Simulation summary

According to r2SCAN+rVV10, LaNi4Bi12 (Im-3) has a calculated energy gap of 0.0 eV.
According to DFT (r2SCAN), Zr2Mn4Al3C3 (#15) has an elastic tensor component C46 of -0.2 GPa.
At the DFT (r2SCAN) level, VAlB4 (Immm) shows a vanadium 3d occupation number per atom of 3.9, an occupied V 3d band centre relative to E_F of -2.78 eV, an aluminum 3p occupation number per atom of 1.4, an occupied Al 3p band centre relative to E_F of -8.72 eV, a boron 2p occupation number per atom of 2.7 and an occupied B 2p band centre relative to E_F of -5.85 eV.
At the DFT (r2SCAN) level, CdZn2F6 (C2/m) shows a hole mass along the b-axis of 2.1 m_e, a m*_h (12° off [101]) of 2.9 m_e and a m*_h (12° off [10−1]) of 39 m_e.